Calculated properties

[r²SCAN] interstitial H near the nitrided SiO₂/4H-SiC(112̄0) interface, 2.1 Å into the amorphous SiO2 from interface 1, bonded to 1 N at charge +1, bonded to 1 Si at charge -1 (remark: one site in one model; a metastable level in HSE06; its rebonding leaves an atom further out short of a bond; the same calculation in HSE06 missed its lab check): ε(0/-1) − E_VBM, 4H-SiC = 1.35 eV